Simulation summary

1. KLiTe (P4/nmm, #129), at 1 GPa: PET-OMat-S (machine-learned potential) average lattice thermal conductivity at 300 K 2.649 W/m-K, lattice thermal conductivity κ⊥ (normal to c) at 300 K 3.172 W/m-K, lattice thermal conductivity in the c direction at 300 K 1.604 W/m-K, lattice thermal conductivity (κxx + κyy + κzz)/3 at 300 K with one isotope per element 2.759 W/m-K